According to r²SCAN, with faces that a learned potential relaxed and DFT didn't, CaYb<sub>2</sub>O<sub>4</sub> in Pnma has a formation energy of a 5 nm particle, from slabs that a learned potential relaxed and DFT didn't of -3.216 eV per atom. According to r²SCAN, with faces that a learned potential relaxed and DFT didn't, TiPt<sub>8</sub> in I4/mmm has a formation energy of a 5 nm particle, from slabs that a learned potential relaxed and DFT didn't of -0.190 eV per atom. At the r²SCAN+rVV10, with faces that a learned potential relaxed and DFT didn't level, columbite-(Mn) (MnNb<sub>2</sub>O<sub>6</sub>) shows a formation energy of a 5 nm particle, from slabs that a learned potential relaxed and DFT didn't of -2.692 eV per atom. According to r²SCAN, with faces that a learned potential relaxed and DFT didn't, HfZr<sub>4</sub>N<sub>5</sub> in R-3m has a formation energy of a 5 nm particle, from slabs that a learned potential relaxed and DFT didn't of -1.714 eV per atom. According to r²SCAN, with faces that a learned potential relaxed and DFT didn't, WC-type HfS in P-6m2 has a formation energy of a 5 nm particle, from slabs that a learned potential relaxed and DFT didn't of -1.423 eV per atom. At the r²SCAN+rVV10, with faces that a learned potential relaxed and DFT didn't level, Na2Ca3Al2F14 in I213 shows a formation energy of a 5 nm particle, from slabs that a learned potential relaxed and DFT didn't of -3.855 eV per atom. According to r²SCAN+rVV10, with faces that a learned potential relaxed and DFT didn't, Y6SbSe4 in Cmcm has a formation energy of a 5 nm particle, from slabs that a learned potential relaxed and DFT didn't of -1.557 eV per atom. According to r²SCAN+D4, with faces that a learned potential relaxed and DFT didn't, La<sub>4</sub>N<sub>3</sub> in R-3m has a formation energy of a 5 nm particle, from slabs that a learned potential relaxed and DFT didn't of -1.228 eV per atom. According to r²SCAN, with faces that a learned potential relaxed and DFT didn't, Lu<sub>3</sub>AlO<sub>6</sub> in Cmc2<sub>1</sub> has a formation energy of a 5 nm particle, from slabs that a learned potential relaxed and DFT didn't of -3.556 eV per atom. According to r²SCAN, with faces that a learned potential relaxed and DFT didn't, ZrB<sub>12</sub> in Fm-3m has a formation energy of a 5 nm particle, from slabs that a learned potential relaxed and DFT didn't of -0.039 eV per atom. According to r²SCAN, with faces that a learned potential relaxed and DFT didn't, HfTi<sub>3</sub> in P6<sub>3</sub>/mmc has a formation energy of a 5 nm particle, from slabs that a learned potential relaxed and DFT didn't of 0.351 eV per atom. According to r²SCAN, with faces that a learned potential relaxed and DFT didn't, CaBiO<sub>2</sub>Cl in P2<sub>1</sub>/m has a formation energy of a 5 nm particle, from slabs that a learned potential relaxed and DFT didn't of -2.143 eV per atom.